{"formula": "a-Si3N4 slab terminated by NH2 (4.3 nm⁻²) and NH (4.3 nm⁻²)", "case": "tetrakis(dimethylamido)hafnium adsorbed on a full inhibitor layer of acetic acid (bound by AcOH + NH2* → C2H3O2* + NH3; 4.3 per nm²), slab cell with a surface area of 1.16 nm²", "xc": "transition-state theory on optB88-vdW//r2SCAN+rVV10", "remark": "not checked against measurements; one patch of a glass that a learned potential made; the slab has a lower form; with estimated vibrations", "Arrhenius activation energy of molecular desorption (250 °C) [eV]": 0.98, "log10 of the rate constant of molecular desorption in s⁻¹ (150 °C)": 7.4, "log10 of the rate constant of molecular desorption in s⁻¹ (250 °C)": 9.6, "log10 of the rate constant of molecular desorption in s⁻¹ (350 °C)": 11.2}
{"formula": "sphalerite-type Al0.67Sc0.33N with Hf occupying 18.8% of the cation sublattice and compensating vacancies occupying 6.25% of it", "case": "zero stress, one Al20Sc16Hf9N48 special quasirandom structure (SQS)", "xc": "r2SCAN+rVV10", "effective coordination number of N": 3.6, "mean bond length of N [Å]": 1.992}
{"formula": "amorphous Ta2O5 with 4.7 OH per nm²", "case": "HfCl4 adsorbed on a full inhibitor layer of (dimethylamino)trimethylsilane (bound by SiMe3(NMe2) + H* → SiC3H9* + C2H7N; 3.9 per nm²), 1.27 nm² cell", "xc": "r2SCAN+rVV10", "remark": "not checked against measurements; one patch of a glass that a learned potential made; the slab has a lower form", "molecular adsorption energy (negative if bound) [eV]": -0.41}
{"formula": "monoclinic HfO2", "case": "(H_{i} + N_{i}) complex, charge +2, atom: N with 1 H at 1.03 Å, 2 O at 1.44 to 1.45 Å and 3 Hf at 2.45 to 2.93 Å, part of the defect", "xc": "PBEsol ΔSCF on r2SCAN geometries", "remark": "such values missed their lab check", "core-level N 1s binding-energy shift (relative to N on O's site at charge -1) [eV]": 7.42}
{"formula": "zb-GaN:Mg,Zr with Mg on 12.5% and Zr on 12.5% of cation sites", "case": "zero stress, one Ga36Mg6Zr6N48 special quasirandom structure (SQS)", "xc": "HSE06 on r2SCAN+rVV10 geometries", "remark": "not checked against measurements", "energy relative to the wurtzite phase [meV per formula unit]": 24.5}
{"formula": "gaseous Hf(MeCp)", "case": "name: (methylcyclopentadienyl)hafnium", "xc": "ωB97M-V without VV10//ωB97X-D3(BJ)", "dipole moment [D]": 1.61}
{"formula": "HI(ads) on IrAl(110) with Al/Ir termination", "xc": "detailed balance with unit sticking on rev-vdW-DF2", "remark": "this method missed its lab check on binding energies", "log10 of the desorption rate constant in s⁻¹ (200 °C)": 8.8, "log10 of the desorption rate constant in s⁻¹ (300 °C)": 9.8, "log10 of the desorption rate constant in s⁻¹ (400 °C)": 10.5}
{"formula": "amorphous AlN network", "case": "one Ne atom, at the migration bottleneck of one glass model, inside a ring with 5 Al and 5 N members, centred 1.32 Å from the nearest atom before gas insertion, tightest contact 2.22 Å from guest Ne to host N", "xc": "r2SCAN+rVV10", "remark": "a learned potential made the glass; bonds of the glass change", "length of the hop over the barrier [Å]": 2.4, "largest net move of an atom of the glass in the hop over the barrier [Å]": 0.9, "barrier of that single hop from its shallower side (at coarser settings) [eV]": 0.37, "barrier of that single hop from its deeper side (at coarser settings) [eV]": 1.00}